First-principles data

an NbOI2-type monolayer of TaOFCl (F above, Cl below), relaxed from a polar start by PBEsol (remark: the same calculation in r2SCAN+rVV10 missed its lab check; it has no polar well) => ferroelectric displacement of the metal cations along the M–O chain axis 0.000 Å
NbOI₂-type NbOBr₂ monolayer, with -1% biaxial strain applied, after relaxing an initially polar structure by LDA (remark: the same calculation in r2SCAN+rVV10 missed its lab check; it has no polar well) => ferroelectric displacement of the metal cations along the M–O chain axis 0.000 Å